DFT results

CoSi2(111) (bare, Si-Co-Si termination), surface Co atom (bonded to 7 Si, and to Cl of the adsorbate; 0.5 Å below the adsorbate-free surface's top heavy atom) beside reacted SiMeCl3 (split into CH3Cl2Si (on Co and Si) and Cl (on Co and Si)), coverage 0.91 per nm² by r2SCAN on r2SCAN+rVV10 geometries (remark: other products may be lower) -> Bader effective charge of cobalt in the ground state -0.78 e, atoms-in-molecules (AIM) charge on Co with the core vacancy present and its charge counted -0.53 e
bare Co(0001), surface Co atom (bonded to 9 Co, and to 2 C of the adsorbate; 0.1 Å above the adsorbate-free surface's top heavy atom; one of 2 alike) beside reacted thiophene (rearranged), coverage 1.19 per nm² by r2SCAN on r2SCAN+rVV10 geometries (remark: other products may be lower) -> Bader effective charge of cobalt in the ground state 0.16 e, atoms-in-molecules (AIM) charge on Co with the core vacancy present and its charge counted 0.04 e, local spin moment m_s(Co) in the ground state 1.62 μB, on-site spin magnetic moment μ_s of Co (XPS final state, with core hole) 0.38 μB